Formula; System; Functional; Shortest nonbonded distance from adsorbate C to surface Si [Å]
hexafluorobutadiene adsorbed on bare α-quartz SiO2(0001), closed by siloxane bridges; non-dissociative adsorption, θ = 0.70 nm⁻²; r²SCAN+rVV10; 3.43